DFT results

Formula, Space group, Case, Theory, Remark, Result
Bi1 Mg6 Sn5, "Immm, No. 71", -, HSE06 hybrid DFT, -, calculated band gap 0.00 eV
As1 La2 Te1, "P4/mmm, No. 123", "neutral antisite arsenic on the tellurium sublattice, periodic cell with 32 atoms", HSE06 hybrid DFT, -, density of states within about 0.4 eV of the Fermi level 0.317 states/eV per atom
Ni1 O6 Y2 Zn1, "R-3, No. 148", "(11-20) surface, 10.9 Å thick", DFT (PBEsol), -, ionization energy 6.23 eV
Zr4GaCo, I422, -, MACE-MPA-0 (machine-learned potential), doubtful: the cell and its end members may not have kept one structure, energy of mixing from Zr2Co and Zr2Ga in the I4/mcm structure 40.21 meV/atom
As2 Ba1 Cr1 Cu1, "I-4m2, No. 119", "(100) surface, 6.1 Å thick", HISS, "doubtful: the cells may differ in a second way, such as a distortion that only some of them made, so their differences needn't come from the stated change", work function 3.39 eV
Cu1 Mo1 Ti2, "P4/mmm, No. 123", "(110) surface, 6.7 Å thick", DFT-LDA, doubtful: it includes the strain energy of another functional's geometry, surface energy 2.50 J/m2
Ca1 Se4 Y2, "Imma, No. 74", -, HSE06 hybrid DFT, -, calculated smallest direct gap 1.927 eV
D019 Ti3Sn, P63/mmc, "(10-11) surface, 3.4 Å film", HISS, -, density of states within about 0.2 eV of the Fermi level 0.889 states/eV per atom